LaRhN3 in Cmmm by r²SCAN -> formation enthalpy -0.61 eV/atom
C12H10Eu2O16 in P-1 by r2SCAN+rVV10 -> formation enthalpy -1.19 eV/atom
LaAuSb2 in I4/mmm by r2SCAN+rVV10 -> formation enthalpy -0.87 eV/atom
Sr3Ir2Ge3 in Cmcm by r²SCAN -> formation enthalpy -0.63 eV/atom
Gd2(BO3)F3 in P21/c by r²SCAN -> formation enthalpy -3.79 eV/atom
orthorhombic Fe7C3 in Pnma by r²SCAN -> formation enthalpy 0.19 eV/atom
Ag2Zn6Al in C2/c by r²SCAN -> formation enthalpy 0.02 eV/atom
MgWB4 in Immm by r²SCAN -> formation enthalpy -0.29 eV/atom
VOF in P21 by r2SCAN+U -> formation enthalpy -2.84 eV/atom
CdMnO3 in R-3 by r2SCAN+U -> formation enthalpy -1.68 eV/atom
Sr2Au3 in R-3m by r²SCAN -> formation enthalpy -0.76 eV/atom
Rb2Cd5As4 in Cmcm by r2SCAN+rVV10 -> formation enthalpy -0.40 eV/atom
GdPd3As2 in C2/m by r²SCAN -> formation enthalpy -0.84 eV/atom
MnTiTe3 in R-3 by r2SCAN+rVV10 -> formation enthalpy -0.66 eV/atom
La2NiIn in P4/mmm by r²SCAN -> formation enthalpy -0.39 eV/atom
Sr3In9Al2 in Immm by r²SCAN -> formation enthalpy -0.36 eV/atom